Compound	Symmetry	Case	Theory	Remark	Result
zinc telluride	-	slab model of the (10-10) surface, around 11 angstroms thick, outermost tellurium swapped out for sulfur	PBEsol	-	VBM depth below vacuum 5.43 eV
ZnCd₂S₂Se (010) surface	Imm2	8.3 Å thick film	PW91	doubtful: it includes the strain energy of another functional's geometry	specific surface energy 0.41 J/m2